The reaction Hf(NMe2)4 → Hf(NMe2)3* + NMe2* (Hf(NMe2)4 = tetrakis(dimethylamido)hafnium) at a full inhibitor layer of diethyl sulfide (bound by Et2S → C2H5S* + C2H5*; 2.5 per nm²) on bare Ru(0001) (1.57 nm² cell) was studied in r2SCAN+rVV10 (remark: an unconfirmed saddle; the inhibitors move aside, over an unknown barrier), where its d(Hf–N) of the reacting pair at the TS equals 3.08 angstrom and its d(N–Ru) of the reacting pair at the TS equals 2.09 angstrom.
The reaction [C4H11N]* + HfCl4 → [C4H11N]·HfCl4* at a full inhibitor layer of butylamine (bound by BuNH2 → C4H11N*; 1.7 per nm²) on amorphous Si3N4 with 4.3 NH2 and 4.3 NH per nm² (1.16 nm² cell) was studied in r2SCAN+rVV10 (remark: an unconfirmed saddle; one patch of a glass that a learned potential made; the reference layer relaxed to a lower form; the slab has a lower form), where its d(Hf–N) of the reacting pair at the TS equals 2.87 angstrom and its d(N–Si) of the reacting pair at the TS equals 2.67 angstrom.